DFT results

compound; symmetry; case; functional; result; lab value
hexagonal Ba1 Pb1 Se2; P6_3/mmc; -; HSE; formation energy -1.40 eV/atom; -
CrSi2-type tantalum digermanide; -; -; GGA-PBEsol; "basal-plane resistivity due to electron-phonon scattering at 300 K 43.61 μΩ cm; phonon resistivity ρ_ph parallel to c at T = 300 K 38.67 μΩ cm; e-ph coupling constant 0.539; mean free path of electrons at 300 K 5.245 nm"; resistivity = 70.5 μΩ cm (298 K)
tetragonal Co1 Cu1 Ni2; P4/mmm; -; PET-OMat-S (machine-learned potential); volume 11.1 Å³ per atom; -
CaCu5-type SrPt5; -; -; vdW-DF-cx; density of states N(E) averaged over approximately E_F ± 0.2 eV 0.608 states/eV per atom; -
trigonal nickel perrhenate (NiRe2O8); P-3m1; -; r²SCAN+rVV10+SOC; "maximum local spin moment 1.697 μB; maximum on-site orbital magnetic moment (absolute value) 0.111 μB"; -
Rh3Ag; Cmmm; on the lattice of Pd3Ag; rev-vdW-DF2; calculated band gap E_g 0.00 eV; -
orthorhombic strontium zinc oxide (SrZnO2); Pnma; at a pressure of 8 GPa; rigid-ion Morse (force field); lowest Γ-point phonon frequency excluding acoustic modes (imaginary reported as negative) 35.22 cm^-1; -
tetragonal Mg3 S4 Sr1; P4/mmm; -; PET-OMAD-S (machine-learned potential); formation energy -1.56 eV/atom; -